First-principles data

- Ag2SiS3 (No. 9): MS0 calculated smallest direct gap 1.893 eV
- Zr4Nb3 (No. 139): GGA-PBEsol DOS within ~0.2 eV of E_F 1.827 states/eV per atom
- Sr3S2Te (No. 164): PET-OMAD-S (machine-learned potential) G_H 28.46 GPa, modulus of elasticity (Hill average) 70.49 GPa, C11 79.39 GPa, C12 23.03 GPa, C13 31.39 GPa, C33 73.92 GPa
- V2CO (P4/mmm): r²SCAN (remark: not the ground state; doubtful) density 5.723 g/cc, average nearest-neighbor distance ⟨d_NN⟩ 2.100 Å, lattice parameter a 2.970 Å, lattice parameter c 4.274 Å, avg. NN distance at the V site (6 neighbors) 2.112 Å